With PBEsol, we obtain for orthorhombic Nb3PtTa2 (Cmmm, orthorhombic) (remark: doubtful: the cell and its end members may not have kept one structure) a mixing energy relative to Nb5Pt and Ta5Pt in the Cmmm structure of 14.62 meV atom⁻¹.